According to r2SCAN, SnInSbO$_6$ (P312) has a volume per atom of 12 Å³/atom.

At the r2SCAN+rVV10 level, HfGeS (P4/nmm) shows an energy width of the hyperbolic regime of 0.56 eV, a CIELAB chroma C*$_{ab}$ of 1, a CIE L* of 72, a CIELAB a* of 0.00, a color coordinate b* of -1 and a minimum plasma energy over polarizations of 1.11 eV.

At the r2SCAN level, IrDySi$_3$ (I4mm) shows a ΔE$_f$ of -0.8 eV atom⁻¹.

According to time-dependent LDA, TiP$_2$ (titanium diphosphide) (Pnma) has a position of the main maximum of −Im(1/ε) in TD-DFT of 21.0 eV.

At the r2SCAN level, K$_2$SiO$_3$ (potassium metasilicate) (Cmcm) shows a bulk modulus B$_0$ of 52 GPa.

At the r2SCAN level, ZrOSe (P213) shows a volume per atom of 17 Å³/atom.

At the r2SCAN level, ZnLi$_2$Ge$_3$ (Pna2$_1$) shows a crystal density of 4.87 g/cc, an E$_{compound}$ − E$_{competing}$ phases of 32 meV per atom, an E$_{coh}$ of 2.94 eV atom⁻¹ and an electronic DOS g(E$_F$) of 0.05 per eV per atom.

According to r2SCAN+rVV10, Al$_2$ZnSiP$_4$ (Pmc2$_1$) (remark: without LO-TO splitting) has a maximum zone-center phonon frequency (no LO-TO splitting) of 501 1/cm.